the reaction HfF4* + H* → HfF3* + HF* on Hf/N-terminated HfN(100) by r²SCAN+rVV10//rev-vdW-DF2 (remark: the same calculation in rev-vdW-DF2 missed its lab check; a lower path, on which other bonds change too, may exist; freeing the products takes more than this barrier; a lower minimum lies just before the saddle; only an estimate, as no saddle converged; a reactant or product has no intact minimum) → activation barrier from the separately adsorbed reactants 3.04 eV
reaction Rh(CH2CHCHCH2)(Cp)* + O* → Rh(CH2CHCCH2)(Cp)* + OH* on Rh(211) precovered with 7.9 O per nm², surface cell area 1.78 nm² by RPBE//rev-vdW-DF2 (remark: the layer rearranges into a higher form than its reference, and a lower one may exist; the barrier may be too high, as the path starts above the reactants' lowest state) → activation barrier from the separately adsorbed reactants 1.94 eV
the reaction Ir(C2H4)2(acac)* + O* → Ir(CH3C(O)CHC(CH2)O)(C2H4)2* + OH* on Ir(100), acac: acetylacetonate by rev-vdW-DF2 (remark: this method missed its lab check) → activation barrier from the separately adsorbed reactants 0.61 eV
reaction TiCpCl3* + SiI3* → TiCpCl2* + SiClI3* on Si/Ti-terminated C54-TiSi2(131) (axes a < b < c) by rev-vdW-DF2 (remark: this method missed its lab check; only an estimate, as no saddle converged; a reactant or product has no intact minimum) → activation barrier from the separately adsorbed reactants 1.67 eV